{"formula": "Si2Ti2V", "sg": "P4/mbm, tetragonal", "case": "+1% uniaxial strain along [110], other dimensions held", "xc": "PBEsol", "lowest optical phonon at the zone centre (negative if imaginary) [cm⁻¹]": 139.2}
{"formula": "AlAsIn2P2", "sg": "P3m1, trigonal", "xc": "PBEsol", "lowest optical phonon at the zone centre (negative if imaginary) [cm⁻¹]": 48.32}
{"formula": "SSe2TeW2", "sg": "Cm, monoclinic", "xc": "r²SCAN+rVV10", "mean distance from Te to its 3 nearest neighbours [Å]": 2.709, "mean distance from Se to its 3 nearest neighbours [Å]": 2.530}
{"formula": "orthorhombic beryllium silicon nitride", "sg": "Pna2_1, orthorhombic", "case": "+1.6% biaxial strain in the (001) plane, other dimensions held", "xc": "GW (G0W0 from r²SCAN)", "computed band gap [eV]": 7.03}
{"formula": "Ru2RhPt", "sg": "P2/m", "xc": "r2SCAN", "lattice constant a [Å]": 4.676, "lattice constant b [Å]": 2.700, "lattice constant c [Å]": 4.697, "density [g/cm³]": 14.85, "mean distance to the nearest neighbour [Å]": 2.700, "β of the conventional cell [°]": 109.4}
{"formula": "L21 AlCo2Nb", "xc": "optB88-vdW", "volume [Å³/atom]": 13.1}
{"formula": "AlB2N2P", "sg": "I-4m2, tetragonal", "xc": "DD-r²SCANH", "computed band gap [eV]": 2.30}
{"formula": "AcK2LaSe4", "sg": "P2/m, monoclinic", "xc": "AM05", "remark": "doubtful: it includes the strain energy of another functional's geometry", "energy of formation [eV/atom]": -1.77}